First-principles data

PBEsol predicts that a 2D sheet of Zr$_2$SSe$_2$Te (+1% in-plane biaxial strain) has a calculated band gap of 0.00 eV. PBE predicts that Tl2ClI (space group Amm2) has a calculated band gap of 1.58 eV.